First-principles data

## Ag2CdGeS2Te2 (C2)
HSE results
volume: 27.4 Å³ per atom

## Mo4SSe5Te2 (Pm)
rVV10 results
volume: 22.2 Å³ per atom